{"compound": "BMe3 adsorbed on bare Ru(0001)", "system": "coverage 0.99 per nm², intact", "method": "rev-vdW-DF2", "remark": "the same calculation in r2SCAN+rVV10 missed its lab check", "ΔE_ads (negative means binding) [eV]": -1.12}
{"compound": "HCOOH adsorbed on F-precovered Mo(110) with 7.1 F atoms per nm²", "system": "1.12 nm² surface supercell", "method": "optB88-vdW//rev-vdW-DF2", "remark": "the same calculation in rev-vdW-DF2 missed its lab check on clean surfaces; the layer rearranges into a higher form than its reference, and a lower one may exist", "binding energy to the surface (negative if bound) [eV]": -1.33, "adsorption energy relative to that on the clean surface (positive = destabilized) [eV]": 0.39}
{"compound": "Zr(NMe2)4 adsorbed on α-quartz SiO2(0001) with 9.7 geminal silanols per nm²", "system": "coverage 0.70 per nm², intact", "method": "ωB97M-V//r2SCAN+rVV10", "remark": "the same calculation in r2SCAN+rVV10 missed its lab check; at best metastable, as a reacted form is lower in r2SCAN+rVV10", "ΔE_ads (negative means binding) [eV]": -0.85}
{"compound": "Hf(NEtMe)4 adsorbed on bare RuO2(110)", "system": "adsorbed as the whole molecule, 0.85 per square nanometre", "method": "r2SCAN+rVV10", "remark": "this method missed its lab check; partly dissociated, with a bond stretched by over 18%; the slab's magnetism is unchecked; the slab's magnetism is probably much exaggerated; at best metastable, as a reacted form is lower in r2SCAN+rVV10", "ΔE_ads (negative means binding) [eV]": -3.66}
{"compound": "EtOH adsorbed on Ge(100)-(2×1), with one H on each dimer atom", "system": "adsorbed as the whole molecule, 0.78 per square nanometre", "method": "ωB97M-V//r2SCAN+rVV10", "remark": "not checked against measurements", "ΔE_ads (negative means binding) [eV]": -0.40}
{"compound": "W(CO)6 adsorbed on AlN(0001) with NH2 on 3/4 of the top Al atoms and NH3 on the remaining 1/4", "system": "adsorbed as the whole molecule, 1.00 per square nanometre", "method": "RPBE-D3//r2SCAN+rVV10", "remark": "not checked against measurements; the slab has an unscreened polarization field", "ΔE_ads (negative means binding) [eV]": -0.49}
{"compound": "F2 adsorbed on β-Si3N4(0001) with 6.0 F and 6.0 NH per nm²", "system": "coverage 0.67 per nm², intact", "method": "ωB97M-V//r2SCAN+rVV10", "remark": "not checked against measurements; at best metastable, as a reacted form is lower in r2SCAN+rVV10", "ΔE_ads (negative means binding) [eV]": -0.15}
{"compound": "RhCl3 adsorbed on Si-terminated MnP-type RhSi(011) (axes b < a < c) precovered with 3.8 N(CH3)2 per nm²", "system": "1.58 nm² cell", "method": "rev-vdW-DF2", "remark": "this method missed its lab check on clean surfaces; the layer rearranges into a higher form than its reference, and a lower one may exist; an adsorbed state may be short-lived; it may split as it lands", "binding energy to the surface (negative if bound) [eV]": -4.40, "adsorption energy relative to that on the clean surface (positive = destabilized) [eV]": 0.39}
{"compound": "cyclo[C(CH3)(SiH3)CHCHCHCH] ring adsorbed on Si-terminated PtSi(011) (b < a < c setting)", "method": "RPBE//rev-vdW-DF2", "remark": "the same calculation in rev-vdW-DF2 missed its lab check", "binding energy to the surface (negative if bound) [eV]": -0.44, "formation energy taking CH4(g), SiH4(g) and H2(g) as reference states [eV]": 7.07}
{"compound": "AlBrI2 adsorbed on the Al-terminated Al3Ta(110) surface", "method": "RPBE//rev-vdW-DF2", "remark": "the same calculation in rev-vdW-DF2 missed its lab check", "binding energy to the surface (negative if bound) [eV]": -1.56, "formation energy relative to Al(s), HBr(g), HI(g) and H2(g) [eV]": -4.32}
{"compound": "GaMe3 adsorbed on hydroxylated wurtzite ZnO(10-10), with 3.0 terminal OH, 3.0 bridging OH and 3.0 H2O per nm²", "system": "adsorbed as the whole molecule, 0.75 per square nanometre", "method": "HSE06-D3//r2SCAN+rVV10", "remark": "not checked against measurements; a bond of the surface opens", "ΔE_ads (negative means binding) [eV]": -1.04}
{"compound": "OH on chlorinated monoclinic HfO2(-111) with 2.3 terminal and 6.9 bridging Cl per nm²", "system": "adsorbed as the whole molecule, 0.76 per square nanometre", "method": "ωB97M-V//r2SCAN+rVV10", "remark": "not checked against measurements; a bond of the surface opens", "ΔE_ads (negative means binding) [eV]": -1.90}
{"compound": "adsorption system of VOCl3 on hydroxylated Al2O3(0001) (α phase), 15.3 bridging OH nm^-2", "system": "adsorbed as the whole molecule, 0.73 per square nanometre", "method": "r2SCAN+rVV10", "remark": "not checked against measurements", "ΔE_ads (negative means binding) [eV]": -0.52}
{"compound": "Hf(NMe2)4 adsorbed on 4H-SiC(0001), with one OH on each top Si atom", "system": "adsorbed as the whole molecule, 1.02 per square nanometre", "method": "ωB97M-V//r2SCAN+rVV10", "remark": "not checked against measurements; an idealized termination; at best metastable, as a reacted form is lower in r2SCAN+rVV10", "ΔE_ads (negative means binding) [eV]": -0.93}
{"compound": "SiBrCl3(ads) on the mixed Si–Ti termination of C54-TiSi2(131) (unit cell edges a < b < c)", "method": "rev-vdW-DF2", "remark": "this method missed its lab check", "binding energy to the surface (negative if bound) [eV]": -0.93, "formation energy ΔEf with respect to gaseous HCl, SiH4, HBr and H2 [eV]": -4.04}
{"compound": "atomic O adsorbed on diamond(111), with one H on each top C atom", "system": "1.14 adsorbates per nm²", "method": "rev-vdW-DF2//r2SCAN+rVV10", "remark": "not checked against measurements; the gap nearly closes, so it's sensitive to the cell and method; at best metastable, as a reacted form is lower in r2SCAN+rVV10", "ΔE_ads (negative means binding) [eV]": -0.64, "ΔE_ads relative to ½ O2(g) [eV]": 2.44}
{"compound": "NH3 on unpassivated TiC(100)", "system": "adsorbed as the whole molecule, 0.82 per square nanometre", "method": "vdW-DF2", "remark": "the same calculation in r2SCAN+rVV10 missed its lab check", "ΔE_ads (negative means binding) [eV]": -0.78}
{"compound": "H2 adsorbed on Si-terminated CoSi2(111) precovered with 2.0 Co(Cp) per nm²", "system": "1.49 nm² surface supercell", "method": "RPBE//rev-vdW-DF2", "remark": "the same calculation in rev-vdW-DF2 missed its lab check on clean surfaces", "binding energy to the surface (negative if bound) [eV]": 0.02}
{"compound": "atomic Cl adsorbed on Al-terminated θ-CuAl2(001) precovered with 21.9 Cu per nm²", "system": "1.46 nm² surface supercell", "method": "rev-vdW-DF2", "remark": "this method missed its lab check on clean surfaces; the surface itself rearranges; the layer rearranges into a lower form than its reference; the layer has a lower arrangement that the search missed; the layer is metastable", "binding energy to the surface (negative if bound) [eV]": -3.87, "adsorption energy relative to that on the clean surface (positive = destabilized) [eV]": 0.03}
{"compound": "NH2 adsorbed on bare GaAs(110)", "system": "coverage 0.74 per nm², intact", "method": "r2SCAN+rVV10", "remark": "this method missed its lab check", "ΔE_ads (negative means binding) [eV]": -1.86}
{"compound": "cyclo[CH2CH2CH2CH2CH2CH2] adsorbate on tetragonal MoSi2(112) with Si termination", "method": "optB88-vdW//rev-vdW-DF2", "remark": "the same calculation in rev-vdW-DF2 missed its lab check", "binding energy to the surface (negative if bound) [eV]": -0.57, "energy of formation from CH4(g) and H2(g) [eV]": 3.26}
{"compound": "SiH2Cl2 adsorbed on Ni-terminated δ-Ni2Si(100) (axes b < a < c)", "method": "r2SCAN+rVV10//rev-vdW-DF2", "remark": "the same calculation in rev-vdW-DF2 missed its lab check", "binding energy to the surface (negative if bound) [eV]": -2.15, "formation energy taking HCl(g), SiH4(g) and H2(g) as reference states [eV]": -3.82}
{"compound": "RuF5 adsorbed on CsCl-type RuSi(110) with Ru/Si termination", "method": "optB88-vdW//rev-vdW-DF2", "remark": "the same calculation in rev-vdW-DF2 missed its lab check; some starts fell apart, so it may be short-lived", "binding energy to the surface (negative if bound) [eV]": -4.68, "ΔEf (vs. Ru(s), HF(g), H2(g)) [eV]": -0.66}
{"compound": "SiCl3OH adsorbed on the Si-terminated Mo3Si(110) surface", "method": "optB88-vdW//rev-vdW-DF2", "remark": "the same calculation in rev-vdW-DF2 missed its lab check", "binding energy to the surface (negative if bound) [eV]": -0.68, "formation energy ΔEf with respect to gaseous H2O, SiH4, HCl and H2 [eV]": -4.07}